Simulation summary

the elementary step CCHO* + O* → CCO* + OH* on Mo(111) was studied in rev-vdW-DF2, where its C-H distance in the transition state (breaking bond) equals 1.40 Å, its H-O distance in the transition state (forming bond) equals 1.29 Å, its magnitude of the transition state's imaginary frequency (rigid slab) equals 1465 cm-1, its net Bader charge on the adsorbate in the transition state equals -2.66 e and its zero-point correction to the forward barrier equals -0.13 eV.

Within rev-vdW-DF2, the reaction cyclo[CH2CH2CH2CH2CH2CH]* → cyclo[CH2CH2CH2CH2CHCH]* + H* on Ru(10-15) is found to have a C-H distance in the transition state (breaking bond) of 1.50 Å, a magnitude of the transition state's imaginary frequency (rigid slab) of 799 cm-1, a net Bader charge on the adsorbate in the transition state of -0.22 e and a zero-point correction to the forward barrier of -0.09 eV.

Within rev-vdW-DF2, HN(CH₃)₂* → CH₃NHCH₂* + H* on Ir(111) is found to have a C-H distance in the transition state (breaking bond) of 1.42 Å, a magnitude of the transition state's imaginary frequency (rigid slab) of 786 cm-1, a net Bader charge on the adsorbate in the transition state of 0.22 e and a zero-point correction to the forward barrier of -0.15 eV.

the reaction CH3NCH* → CH3NC* + H* on Ru/Si-terminated CsCl-type RuSi(110) was studied in rev-vdW-DF2, where its C-H distance in the transition state (breaking bond) equals 1.61 Å, its magnitude of the transition state's imaginary frequency (rigid slab) equals 703 cm-1, its net Bader charge on the adsorbate in the transition state equals -1.02 e and its zero-point correction to the forward barrier equals -0.15 eV.

Within rev-vdW-DF2, the elementary step C₂H₄* + * → CH₂CH* + H* on NbSi₂(101̄2) with Si termination is found to have a C-H distance in the transition state (breaking bond) of 1.81 Å, a magnitude of the transition state's imaginary frequency (rigid slab) of 847 cm-1, a net Bader charge on the adsorbate in the transition state of -1.58 e and a zero-point correction to the forward barrier of -0.16 eV.

*CH₃CH(CH₃)NCHCHNC(CH₃)CH₃ → *CH₃CH(CH₃)NCHCHNC(CH₂)CH₃ + *H on the Ni/Si-terminated NiSi(111) facet was studied in rev-vdW-DF2, where its C-H distance in the transition state (breaking bond) equals 1.47 Å, its magnitude of the transition state's imaginary frequency (rigid slab) equals 1042 cm-1, its net Bader charge on the adsorbate in the transition state equals -1.55 e and its zero-point correction to the forward barrier equals -0.14 eV.

Within rev-vdW-DF2, scission of CH₃CC* into CH₂CC* and H* on the (100) face of the δ phase of Ni₂Si terminated by Ni (axes b < a < c) is found to have a C-H distance in the transition state (breaking bond) of 1.72 Å, a magnitude of the transition state's imaginary frequency (rigid slab) of 698 cm-1, a net Bader charge on the adsorbate in the transition state of -1.66 e and a zero-point correction to the forward barrier of -0.11 eV.

Within rev-vdW-DF2, splitting of an adsorbed CH species into atomic C and atomic H, both adsorbed on Rh(211) is found to have a C-H distance in the transition state (breaking bond) of 1.37 Å, a magnitude of the transition state's imaginary frequency (rigid slab) of 504 cm-1, a net Bader charge on the adsorbate in the transition state of -0.49 e and a zero-point correction to the forward barrier of -0.14 eV.